Pd3Au2Zn [Cmmm, #65] by r²SCAN → average Bader charge of Pd -0.08 e, average Bader charge of Au -0.16 e, average Bader charge of Zn 0.57 e
LiH3As2O7 [C2/m, #12] by r²SCAN → average Bader charge of Li 0.92 e, average Bader charge of H 0.65 e, average Bader charge of As 2.88 e, average Bader charge of O -1.23 e
Cu3Mn3Se8 [R-3m, #166] by r²SCAN → average Bader charge of Cu 0.52 e, average Bader charge of Mn 1.17 e, average Bader charge of Se -0.63 e
MnRuP [Amm2, #38] by r²SCAN → average Bader charge of Mn 0.72 e, average Bader charge of Ru -0.02 e, average Bader charge of P -0.69 e
Y2TiPt3Si4 [P-4m2] by r²SCAN → average Bader charge of Y 1.79 e, average Bader charge of Ti 1.31 e, average Bader charge of Pt -2.16 e, average Bader charge of Si 0.40 e
SrMgPdSn2 [I-4m2, #119] by r²SCAN → average Bader charge of Sr 1.39 e, average Bader charge of Mg 1.52 e, average Bader charge of Pd -0.91 e, average Bader charge of Sn -1.00 e
Al4Si [I4/m, #87] by r²SCAN → average Bader charge of Al 0.40 e, average Bader charge of Si -1.61 e
Ti5P3O [P63/mcm] by r²SCAN → average Bader charge of Ti 1.35 e, average Bader charge of P -1.79 e, average Bader charge of O -1.40 e
Zr2CoRhBi2 [Pm, #6] by r²SCAN → average Bader charge of Zr 1.54 e, average Bader charge of Co -0.91 e, average Bader charge of Rh -1.31 e, average Bader charge of Bi -0.43 e
TlLa3S6 [Cmc21, #36] by r2SCAN+rVV10 → average Bader charge of Tl 0.92 e, average Bader charge of La 1.95 e, average Bader charge of S -1.13 e
NbAsPCl13 [Cmc21, #36] by r2SCAN+rVV10 → average Bader charge of Nb 2.47 e, average Bader charge of As 1.38 e, average Bader charge of P 2.98 e, average Bader charge of Cl -0.53 e
C34H32N2O4 [P-1, #2] by r2SCAN+rVV10 → average Bader charge of C 0.10 e, average Bader charge of H 0.13 e, average Bader charge of O -1.29 e, average Bader charge of N -1.19 e
GaAlO3 [Pna21, #33] by r²SCAN → average Bader charge of Ga 1.98 e, average Bader charge of Al 2.59 e, average Bader charge of O -1.52 e
C4H10N12O2 [Cc, #9] by r2SCAN+rVV10 → average Bader charge of C 1.16 e, average Bader charge of H 0.47 e, average Bader charge of O -0.51 e, average Bader charge of N -0.69 e
TiNb4Mo3 [Pmmm, #47] by r²SCAN → average Bader charge of Ti 0.91 e, average Bader charge of Nb 0.30 e, average Bader charge of Mo -0.71 e
SnSbTe3 [P21/m, #11] by r2SCAN+rVV10 → average Bader charge of Sn 0.73 e, average Bader charge of Sb 0.58 e, average Bader charge of Te -0.44 e